Computed values

We ran r²SCAN on a Cu-for-Co substitution in Mg2RuCoSb2 in C2/c, no. 15 (1 out of 4) and found that its DOS near E_F (about ±0.4 eV) is 0.479 states/eV per atom, its spin polarization P close to the Fermi level is 0.20 %, its total magnetization of the cell is 3.055 μB and its highest spin moment of any atom is 1.278 μB.
When NbRhAu in I4mm, no. 107 is calculated with HSE12s, the DOS near E_F (about ±0.4 eV) is 0.446 states/eV per atom.